monoclinic HfO2 (space group P21/c), Nb on Hf's site next to interstitial N, charge -1, spin 1/2, about C1 symmetry, nucleus: Hf with 7 O at 2.03 to 2.27 Å, 3.95 Å from the atom with the most spin by r2SCAN on HSE06 geometries (remark: hardly checked against measurements for such a metal; this charge is never the stable one; the isotropic part lacks core polarization) → ¹⁷⁷Hf isotropic hyperfine parameter a$_{iso}$ 6.11 MHz, dipolar ¹⁷⁷Hf hyperfine coupling constant T (A∥ = a$_{iso}$ + 2T) 0.22 MHz
HfZrO$_{4}$ (space group Pc, no. 7), yttrium–lanthanum complex (YZr–LaHf), polar orthorhombic phase, Hf and Zr in alternate (001) planes, charge -1, spin 1/2, about C1 symmetry, nucleus: Hf with 7 O at 2.02 to 2.22 Å, 2.2 Å from the atom with the most spin by PBEsol on HSE06 geometries (remark: this charge is never the stable one; the defect's images may have set the spin's place; the isotropic part lacks core polarization) → ¹⁷⁷Hf isotropic hyperfine parameter a$_{iso}$ -17.5 MHz, dipolar ¹⁷⁷Hf hyperfine coupling constant T (A∥ = a$_{iso}$ + 2T) -0.40 MHz